| Formula | Space group | Case | Method | Remark | Highest zone-center phonon [cm-1] |
|---|---|---|---|---|---|
| La2ScAu | P4mm | - | PET-OMat-S (machine-learned potential) | without LO-TO splitting | 161 |
| Sr-Ag-Mg compound Sr2AgMg | #38 | - | PBEsol | without LO-TO splitting | 209 |
| hexagonal InFeO3 | #194 | at a pressure of 12 GPa | r2SCAN | not the ground state; without LO-TO splitting | 705 |
| In4SeS3 | Cm | -0.5% biaxial strain in the (100) plane | HSE06+D3(BJ) | without LO-TO splitting | 325 |
| BaZnTe2O7 | #40 | (001) in-plane biaxial strain of -2% | MACE-MPA-0 (machine-learned potential) | without LO-TO splitting | 755 |
| Rb2AuF5 | P4/mmm | on the lattice of Rb2CuF5 | SevenNet-l3i5 (machine-learned potential) | without LO-TO splitting | 555 |
| KGeO6I | #149 | - | PBEsol0 | without LO-TO splitting | 754 |
| PbBiO2F | #11 | uniaxial strain ε = -0.75% along [001] | PBEsol | without LO-TO splitting | 466 |